Computed values

Formula	Space group	Method	Result
Ba4GaSn3	Pmm2, no. 25	r2SCAN	N(EF) including spin-orbit coupling 0.39 per eV per atom
La5Ir2In	I4/mcm, no. 140	r2SCAN	N(EF) including spin-orbit coupling 0.97 per eV per atom
K3PbPu3Se8	R-3m, no. 166	r²SCAN+rVV10	N(EF) including spin-orbit coupling 0.86 per eV per atom
Ta2NbIr	P42/mmc, no. 131	r2SCAN	N(EF) including spin-orbit coupling 0.38 per eV per atom; cohesive energy Ec including the spin-orbit interaction 7.49 eV/atom